When a (111) film of MnPt3 (about 9 Å thick, with Ta for the outermost Mn) is calculated with r²SCAN (remark: doubtful), the density of states within about 0.2 eV of the Fermi level is 0.755 states/eV per atom. We ran GGA-PBEsol on the (001) surface of orthorhombic SrPtIn₂ [Cmcm] (7.9 Å slab) (remark: doubtful) and found that its density of states within about 0.2 eV of the Fermi level is 0.754 states/eV per atom. We ran AM05 on the (110) surface of Fe2CoNi [P4/mmm] (4.1 Å film) (remark: doubtful: the cells may differ in a second way, such as a distortion that only some of them made, so their differences needn't come from the stated change) and found that its density of states within about 0.2 eV of the Fermi level is 0.823 states/eV per atom, its spin polarisation near the Fermi level is -61.21 % and its largest spin moment on one atom is 2.944 μB. When the (112̄0) surface of theta-tantalum nitride [P6̄m2] (5.9 Å slab) is calculated with r²SCAN, the density of states within about 0.2 eV of the Fermi level is 0.543 states/eV per atom. We ran GGA-PBEsol on the (010) surface of beta-tungsten diphosphide (22.4 Å slab) and found that its density of states within about 0.2 eV of the Fermi level is 0.299 states/eV per atom. When the (010) surface of orthorhombic VWGe₂Si₂ [Cmmm] (16.1 Å slab) is calculated with GGA-PBEsol, the density of states within about 0.2 eV of the Fermi level is 0.488 states/eV per atom. When the (112̄0) surface of trigonal strontium disilicide [P3̄m1] (5.9 Å slab) is calculated with GGA-PBE (remark: doubtful), the density of states within about 0.2 eV of the Fermi level is 0.513 states/eV per atom. We ran GGA-PBEsol on the (001) surface of NaCl-type lutetium monosulfide (13.3 Å slab) and found that its density of states within about 0.2 eV of the Fermi level is 0.377 states/eV per atom. When the (101̄0) surface of trigonal Sc₂VN₃ [P3̄m1] (7.9 Å slab) is calculated with DFT-LDA, the density of states within about 0.2 eV of the Fermi level is 0.440 states/eV per atom. When the (001) surface of tetragonal niobium monohydride [I4/mmm] (7.9 Å slab) is calculated with DFT-LDA, the density of states within about 0.2 eV of the Fermi level is 0.806 states/eV per atom. We ran GGA-PBEsol on the (101̄0) surface of hexagonal AuZn [P6₃/mmc] (6.8 Å slab) and found that its density of states within about 0.2 eV of the Fermi level is 0.293 states/eV per atom. When the (010) surface of orthorhombic ordered Zr₀.₅Ti₀.₅C [Pmmn] (9.0 Å slab) is calculated with GGA-PBEsol, the density of states within about 0.2 eV of the Fermi level is 0.161 states/eV per atom.